First-principles data

* Sr₂Zn₂BiSbF₂ in P4mm, tetragonal, fixed Ba₂Zn₂BiSbF₂ cell: LDA calculated electronic band gap 0.00 eV
* NaAuZn₂Sn in I4mm, tetragonal: r²SCAN density of states within about 0.2 eV of the Fermi energy 0.425 states/eV per atom